crystal & symmetry & case & method & mean atomic volume [Å^3/atom] \\
\hline
trigonal TiMoN$_2$ & No. 156 & - & DFT (PBE) & 10.0 \\
NbWO5 & I4mm & at 6 GPa & PET-OMat-S (machine-learned potential) & 18.2 \\